First-principles data

We ran r²SCAN+rVV10 on the ligand transfer O* + CF4 → O-CF3* + F*, which hands F to a top Y atom (originally bonded to 5 O) on bare bixbyite Y₂O₃(111) surface (simulation cell with a 1.94 nm² cross-section parallel to the surface) (remark: the ligand ends on another atom) and found that its F-Y distance after reaction between the atoms meant to be bonded is 4.31 angstrom and its length of the C–O bond formed in the reaction, in the product geometry is 1.29 angstrom.